* Al3 Pt2 Sr1 (space group C2/m): r2SCAN unscreened free-carrier plasma energy ħω_p 3.87 eV, minimum unscreened plasma energy over polarizations 2.86 eV, first (lowest) plasmon energy 14.24 eV, −ε′/ε″ (633 nm) 0.93, percentage of solar radiation absorbed by an opaque slab 34 %, T_vis of a 10 nm film 38 %
* Mn2 Ni9 Zn1 (space group P4/mmm): r2SCAN unscreened free-carrier plasma energy ħω_p 4.95 eV, minimum unscreened plasma energy over polarizations 4.59 eV, first (lowest) plasmon energy 11.35 eV, −ε′/ε″ (633 nm) 0.17, percentage of solar radiation absorbed by an opaque slab 35 %, T_vis of a 10 nm film 18 %
* Sc2 Se1 (space group Cmcm): r2SCAN unscreened free-carrier plasma energy ħω_p 2.43 eV, minimum unscreened plasma energy over polarizations 1.57 eV, first (lowest) plasmon energy 16.38 eV, percentage of solar radiation absorbed by an opaque slab 57 %, T_vis of a 10 nm film 38 %, energy width ΔE of the hyperbolic window 0.00 eV
* Nb6CP2 (space group C2/m): r2SCAN unscreened free-carrier plasma energy ħω_p 3.93 eV, minimum unscreened plasma energy over polarizations 3.66 eV, first (lowest) plasmon energy 20.85 eV, percentage of solar radiation absorbed by an opaque slab 41 %, T_vis of a 10 nm film 19 %, energy width ΔE of the hyperbolic window 0.00 eV